DFT results

CCHCHCC(ads) → CHCC(ads) + CHC(ads) on Mo(111) by harmonic transition-state theory on r2SCAN+rVV10//rev-vdW-DF2 (remark: the same calculation in rev-vdW-DF2 missed its lab check on barriers; a much lower path may exist) => decadic logarithm of the forward rate coefficient in s⁻¹ at 200 °C 2.6, decadic logarithm of the forward rate coefficient in s⁻¹ at 300 °C 4.6, decadic logarithm of the forward rate coefficient in s⁻¹ at 400 °C 6.0, lg(k_rev/s⁻¹) at 300 °C, site-normalised, unit coverages -1.9
the reaction CHCHO* → C2H2* + O* on Ru(0001) by harmonic transition-state theory on r2SCAN+rVV10//rev-vdW-DF2 (remark: the same calculation in rev-vdW-DF2 missed its lab check on barriers) => decadic logarithm of the forward rate coefficient in s⁻¹ at 200 °C 3.1, decadic logarithm of the forward rate coefficient in s⁻¹ at 300 °C 4.8, decadic logarithm of the forward rate coefficient in s⁻¹ at 400 °C 6.0, lg(k_rev/s⁻¹) at 300 °C, site-normalised, unit coverages -6.4